Simulation summary

Within r2SCAN molecular dynamics, the recoil ejection of CuBr from the surface of surface obtained by adding 1.5 Br atoms per nm² to bare Cu(111) (kick along the outward normal to the group CuBr as a whole with ligands that it shared with its neighbours, which has 9 Cu-Cu and 2 Br-Cu bonds to the surface and whose Cu lies 2.02 Å below the highest atom, 0.66 nm² cell at 0 K, one trajectory after a recoil of 5.29 eV) is found to have a gain in potential energy (at 21.85 fs) of 0.64 eV, a gain in potential energy (at 43.33 fs) of 1.39 eV, a gain in potential energy (at 65.67 fs) of 2.08 eV, a gain in potential energy (at 90.84 fs) of 2.87 eV, a gain in potential energy (at 120.77 fs) of 3.43 eV and a gain in potential energy (at 163.38 fs) of 3.95 eV.
The recoil ejection of F from the surface of dimerized Si0.5Ge0.5(100) (2×1) precovered with one H per dimer atom and loaded with an additional 4.9 HF per nm² (kick along the outward normal to the F atom, which has 1 F-Si bond to the surface and is outermost, 1.22 nm² cell at 0 K, one trajectory after a recoil of 7.923 eV) was studied in r2SCAN molecular dynamics, where its gain in potential energy (at 6.27 fs) equals 1.81 eV, its gain in potential energy (at 13.78 fs) equals 3.74 eV, its gain in potential energy (at 22.68 fs) equals 4.98 eV, its gain in potential energy (at 33.18 fs) equals 5.69 eV, its gain in potential energy (at 46.68 fs) equals 6.07 eV and its gain in potential energy (at 63.18 fs) equals 6.16 eV.
Within r2SCAN molecular dynamics, one impact of a neutral 14.3 eV Xe atom on clean (111) surface of platinum (incident at 45° from the normal, on a line that passes 0.88 Å from Pt at the top and 1.29 Å from Pt at the top, slab at 0 K, depths below the host's highest atom, negative above it) (remark: one trajectory, not a mean) is found to have a gain in potential energy (at 295.7 fs) of 3.92 eV.
Within r2SCAN molecular dynamics, one impact of a neutral 15 eV He atom on clean (100) surface of tungsten (incident along the normal, on a line that passes 1.18 Å from W at the top and 1.37 Å from W 1.5 Å below the top, slab at 0 K, depths below the host's highest atom, negative above it) (remark: one trajectory, not a mean) is found to have a gain in potential energy (at 16.3 fs) of 5.42 eV, a gain in potential energy (at 19.5 fs) of 7.52 eV, a gain in potential energy (at 29 fs) of 10.98 eV, a gain in potential energy (at 53.7 fs) of 11.72 eV, a gain in potential energy (at 118.7 fs) of 11.62 eV and a gain in potential energy (at 177.1 fs) of 9.76 eV.